formula	space group	case	functional	remark	result
SrIr2B2	Fddd	carbon-on-boron substitution, 1-in-12 replacement	r²SCAN+SOC	-	average DOS within approximately ±0.4 eV of the Fermi level 0.192 states/eV per atom
AgSbH4F2	I4/mmm	-	SevenNet-0 (machine-learned potential)	doubtful: the cell and its end members may not have kept one structure	enthalpy of mixing ΔH_mix from the Fm-3m end members AgSbF6 and AgSbH6 20.81 meV atom⁻¹
NbNiSi	P4/nmm	(100) surface, 3.5 Å film	HSE	-	E_vac − E_F 4.2 eV
Cs3KNiO4	Cm	-	HSE	-	max. atomic spin moment m_s 1.014 μB; enthalpy of mixing ΔH_mix from the C2/m end members Cs4NiO4 and K4NiO4 6.178 meV atom⁻¹
Ba4Al4P4ON	Cmmm	-	GGA-PBEsol	-	volume per atom 24 Å3/atom
Ca5MgS6	C2/m	-	r²SCAN+D4	-	volume per atom 22 Å3/atom
La3CuAl3Si2	P31m	indium-on-silicon substitution, 1-in-6 replacement	SOGGA	-	average DOS within approximately ±0.4 eV of the Fermi level 0.491 states/eV per atom
CrPt6Ga	P4/mmm	tin-on-gallium substitution, 1-in-4 replacement	r²SCAN-L	-	average DOS within approximately ±0.4 eV of the Fermi level 0.928 states/eV per atom; spin polarisation near the Fermi level 40.05 %; total magnetization of the cell 11.77 μB; max. atomic spin moment m_s 3.032 μB
FePd6Zn5	C2/m	(100) facet, thickness t = 13.0 Å	r²SCAN	-	computed E_gap 0.0 eV
NaBH3	P-1	K substituting for Na, 1 in 12	GGA-PBEsol	-	substitutional energy -0.2 eV
orthorhombic perovskite ZnGeO3	-	phosphorus-on-zinc substitution, 1-in-8 replacement	r²SCAN+D3(BJ)	-	substitutional energy 3.7 eV
Ga2Al2P3Sb	P3m1	-	r²SCAN	-	computed occupied-unoccupied gap 0.192 eV
Mg2HgTe3	Cc	-	revTPSS	doubtful: it includes the strain energy of another functional's geometry	formation energy per atom -0.6 eV/atom
RbK2Ag3C6	C2/m	-	HSE	doubtful: it includes the strain energy of another functional's geometry	enthalpy of mixing ΔH_mix from the P4/mmm end members KAgC2 and RbAgC2 2.715 meV atom⁻¹
Ba2LaRuO6	R-3	Lu substituting for Ba, 1 in 6	HSE	not the ground state; doubtful	computed widest band gap in the vicinity of the Fermi level 1.289 eV
Rb2AuCl	R-3m	(10-10) facet, thickness t = 5.4 Å	r²SCAN+D3(BJ)	-	valence band maximum below the vacuum level 4.5 eV
MgSc2ZrO	P4/mmm	neutral scandium vacancy, 40 atoms/cell	r²SCAN	-	average DOS within approximately ±0.4 eV of the Fermi level 0.623 states/eV per atom
Li2MgIn	Fm-3m	(110) facet, thickness t = 14.1 Å	r²SCAN	-	specific surface energy 0.7 J/m2
Ca2Pt4ZnSn3	P-4m2	neutral native zinc interstitial, 30 atoms/cell	r²SCAN	-	average DOS within approximately ±0.4 eV of the Fermi level 0.426 states/eV per atom
Cd2OS	Cm	(010) facet, thickness t = 7.7 Å	HISS	-	computed E_gap 2.8 eV
TaRhAl2	P4/mmm	tungsten-on-tantalum substitution, 1-in-8 replacement	HSE	-	average DOS within approximately ±0.4 eV of the Fermi level 0.255 states/eV per atom
ZnSiO3	Pnma	(001) facet, thickness t = 9.6 Å	HSE	-	valence band maximum below the vacuum level 7.8 eV
Cs2SnZn2Te4	P-1	neutral cesium vacancy, supercell size: 27 atoms, reference: pure elements	GGA-PBEsol	-	formation energy 2.3 eV
La2Co2BC3	P1	-	HSE	doubtful: the average over energy may be far from the value at the Fermi level itself, and can even change the other way	average DOS within approximately ±0.4 eV of the Fermi level 0.301 states/eV per atom
Pd7InSb2As2	C2/m	(001) facet, thickness t = 15.1 Å	GGA-PBEsol	-	E_vac − E_F 4.7 eV
CoCr2Se4	C2/m	(001) facet, thickness t = 5.4 Å	r²SCAN	doubtful	E_vac − E_F 5.3 eV
Ca3BPO3	P63/mmc	germanium-on-boron substitution, 1-in-6 replacement	HSE	-	computed widest band gap in the vicinity of the Fermi level 1.911 eV; computed occupied-unoccupied gap 0.914 eV; total magnetization of the cell 1 μB; max. atomic spin moment m_s 0.107 μB
W3Mo5	Pmm2	vanadium-on-molybdenum substitution (site 3 of 5), 1-in-20 replacement	r²SCAN	-	average DOS within approximately ±0.4 eV of the Fermi level 0.505 states/eV per atom
WAlO4	C2/m	germanium-on-aluminum substitution, 1-in-6 replacement	HSE	-	substitutional energy 4.4 eV
LaYAg2	Fm-3m	(110) surface, 7.8 Å film	DFT-LDA	-	E_vac − E_F 3.3 eV
Hf5Ru4Zn	P4/mmm	-	MACE-MPA-0 (machine-learned potential)	-	Voigt–Reuss–Hill shear modulus 75.13 GPa; isotropic Young's modulus in the Voigt–Reuss–Hill (VRH) scheme 196.6 GPa; elastic constant C11 284.9 GPa; elastic constant C12 119.5 GPa; elastic constant C13 118.5 GPa; elastic constant C33 256.9 GPa
Si11C3	Cm	-	GGA-PBEsol	-	average DOS within approximately ±0.4 eV of the Fermi level 0.193 states/eV per atom